Computed values

Task: estimate the r2SCAN on HSE06 geometries result for the N-N pair (N_{i}–N_{i}) in wurtzite aluminum nitride (charge +1, spin 1/2, about C1 symmetry, nucleus: N with 2 N at 1.34 to 1.40 Å and 2 Al at 1.81 to 2.28 Å, part of the defect and with the most spin).
Answer: ¹⁴N NQCC 4.27 MHz and net spin within the atom's Voronoi cell 0.418 electrons

Task: estimate the hybrid DFT (HSE06) result for the Ta-Sr pair (Ta_{Zr}–Sr_{Zr}) in baddeleyite (zirconia) (charge 0, spin 1/2, about C1 symmetry, nucleus: O with 2 Zr at 2.04 to 2.10 Å, 1 O at 2.09 Å and 1 Sr at 2.38 Å, with the most spin) (remark: this charge is never the stable one).
Answer: ¹⁷O Fermi contact term -55.9 MHz, anisotropic part b of the ¹⁷O hyperfine interaction (A∥ = a_iso + 2b) -88.2 MHz, C_Q(¹⁷O) -8.80 MHz, EFG asymmetry parameter η 0.27, net spin within the atom's Voronoi cell 0.543 electrons and integrated s spin density inside the atomic PAW sphere 0.011 electrons

Task: estimate the r2SCAN on HSE06 geometries result for the Hf-F pair (Hf_{Al}–F_{O}) in θ-alumina (charge -1, spin 1/2, on the O site with 3 Al at a mean 1.83 Å and the Al site with 6 O at a mean 1.93 Å, about C1 symmetry, nucleus: O with 3 Al at 1.76 to 1.81 Å, 3.26 Å from the atom with the most spin) (remark: in a test radical the isotropic part was over 25% off the all-electron value).
Answer: ¹⁷O Fermi contact term -47.9 MHz and anisotropic part b of the ¹⁷O hyperfine interaction (A∥ = a_iso + 2b) -7.23 MHz

Task: estimate the ωB97M-V//ωB97X-D3(BJ) result for gaseous MgCl(NiPr2) (name: chloro(diisopropylamido)magnesium).
Answer: N 2p component of the MO emptied upon vertical ionization 77 %, H 1s component of the MO emptied upon vertical ionization 10 %, C 2p component of the MO emptied upon vertical ionization 8 % and √⟨r²⟩ of the orbital emptied upon vertical ionization 1.5 Å